Calculated properties

Q: What does transition-state theory on HSE06-D3(BJ)//r²SCAN+rVV10 give for (1,3-cyclohexadiene)(methylcyclopentadienyl)iridium adsorbed on methylated amorphous SiO$_{2}$ with 2.8 × 10¹⁴ Si-CH$_{3}$/cm² and 1.4 × 10¹⁴ OH/cm² (SiOCH model) (at a gas pressure of 10 Pa, in a 1.45 nm² simulation cell) (remark: not checked against measurements; one patch of a glass that a learned potential made; the slab may have a lower form)?
A: The log10 of the fractional coverage of physisorbed or chemisorbed intact molecules in equilibrium with the gas at 250 °C, not counting reactions is -6.0.

Task: estimate the transition-state theory on rev-vdW-DF2//r²SCAN+rVV10 result for the reaction Ta(NMe2)5 → Ta(NMe2)4* + NMe2* (Ta(NMe2)5 = pentakis(dimethylamido)tantalum) at a full inhibitor layer of butanethiol (bound by BuSH → C4H9S* + ½ H2; 6.1 per nm²) on bare W(110) (1.48 nm² cell, gas at 10 Pa) (remark: not checked against measurements; a surface atom is drawn up, over an unknown barrier; from a constrained structure, not a true saddle; its electronic state is in doubt; with estimated vibrations).
Answer: base-10 logarithm of the unimolecular rate constant from the adsorbed state in s⁻¹ at 250 °C -94.6

Task: estimate the optB88-vdW//r²SCAN+rVV10 result for the reaction Ru(tmm)(CO)3 → Ru(CO)3* + tmm* (Ru(tmm)(CO)3 = tricarbonyl(trimethylenemethane)ruthenium) on Mo(110), with half a layer of O in threefold hollows (2×1) (1.12 nm² cell) (remark: r2SCAN+rVV10 missed its lab check on barriers; crowded by its periodic images).
Answer: transition-state level, with the zero of energy at the separated reactants -0.25 eV and max ΔE‡ from a minimum on the path 0.81 eV

Task: estimate the transition-state theory on rev-vdW-DF2//r²SCAN+rVV10 result for the reaction [C4H9S]* + HfCl4 → Cl* + [C4H9S]HfCl3 at a full inhibitor layer of butanethiol (bound by BuSH + OH* → C4H9S* + H2O; 3.8 per nm²) on disordered RuO$_{2}$ on Ru(0001) with an OH density of 3.8 nm⁻² (ruthenium native-oxide model) (at a gas pressure of 10 Pa, in a 1.57 nm² simulation cell) (remark: not checked against measurements; from a constrained structure, not a true saddle; its electronic state is in doubt; one patch of a glass that a learned potential made; the separated products may be too high; with estimated vibrations).
Answer: log10 of the site-normalized net reaction rate in s⁻¹ at 150 °C, with competing channels neglected -9.4, log10 of the site-normalized net reaction rate in s⁻¹ at 250 °C, with competing channels neglected -6.4 and log10 of the site-normalized net reaction rate in s⁻¹ at 350 °C, with competing channels neglected -4.5